Computed values

r²SCAN gives Ag₃BiAl₄O₁₂ (No. 204) an incompressibility of 216 GPa.

r2SCAN+rVV10 gives KBiTe₂ (101̄7) (No. 166) a surface energy σ of 0.37 J m-2.

HSE predicts that TlAuS₂ (No. 100) has a calculated E_g^dir of 1.39 eV and a D_calc of 7.35 g/cm^3.

r²SCAN gives Sr3SnO (P63/mmc) a calculated E_g^dir of 0.53 eV and a calculated energy gap including spin-orbit interaction of 0.41 eV.

r2SCAN+rVV10 predicts that KYTe2 (R-3m) has a modulus of rigidity (G) of 20 GPa and a Young's modulus (Y) of 51 GPa.

r²SCAN predicts that YHfN₂ (No. 123) has an average volume per atom of 12.9 A^3/atom.

r2SCAN+rVV10 predicts that LiBeSb (331) (No. 216) has a surface energy σ of 0.95 J m-2.

r2SCAN+rVV10 gives BaSr3Bi2O (I4mm) an incompressibility of 38 GPa.

r²SCAN gives Cu₂Ta₄O₁₁ (No. 2) a formation energy per atom of -2.58 eV/atom.

r²SCAN gives MgWN2 (R3m) an incompressibility of 274 GPa.

HSE predicts that CH3NH3TlGe2Cl6 (P1) has a calculated electronic band gap of 3.80 eV.

r²SCAN predicts that CaIn₂Pb₄ (No. 2) has a D_calc of 8.84 g/cm^3, a cohesive energy (E_coh) of 2.77 eV/atom and a total DOS at the Fermi energy of 0.50 per eV per atom.

r²SCAN predicts that Be3TaN3 (P63/mmc) has a magnetic moment per atom of 0.00 μB/atom.

r2SCAN+U predicts that La₁₀Mg₅Ga₂Ge₃O₂₉ (No. 1) has a ΔE vs. competing phases of 30 meV per atom.

r²SCAN predicts that Ni9BC4N (P3m1) has a formation energy per atom of -0.09 eV/atom.

r²SCAN gives KPt₂Sn (No. 59) a modulus of rigidity (G) of 18 GPa and a Young's modulus (Y) of 46 GPa.

GGA-PBEsol gives ErRu3Si2 (Imma) (compare: mixture) (remark: 4f moments left out) a maximum atomic moment m_max at the PBEsol level of 0.00 Bohr magnetons.

r²SCAN predicts that ZrV₁₇B₃₆ (0001) (No. 191) has a surface energy σ of 3.06 J m-2.

the study of adsorption in BEEF-vdW (on RPBE's structures) gives Ir₃PtSn₄ (101̄0) (No. 194) (slab: large) a standard deviation of the hydrogen adsorption energy over the BEEF-vdW ensemble of 0.08 eV, a standard deviation of the sulfur adsorption energy over the BEEF-vdW ensemble of 0.13 eV and a BEEF-vdW ensemble uncertainty in the adsorption energy difference between H and S of 0.11 eV.

r²SCAN predicts that Be9Sc2N8 (P63/mmc) has a magnetic moment per atom of 0.00 μB/atom.

r2SCAN+rVV10 predicts that Ta₂W₃Mo₂As₂ (No. 139) has a calculated electronic band gap of 0.00 eV.

r²SCAN gives Pd₃S₂ (No. 155) an average volume per atom of 17.2 A^3/atom.

r2SCAN+rVV10 predicts that La₂TiTe₄Se (No. 62) has an average volume per atom of 28.2 A^3/atom.

r2SCAN+rVV10 predicts that 3C-SiC (100) (No. 216) (remark: may be polar) has a surface energy σ of 3.79 J m-2. When SiC (hexagonal, P63mc) is measured, the mean surface energy is 3 J/m².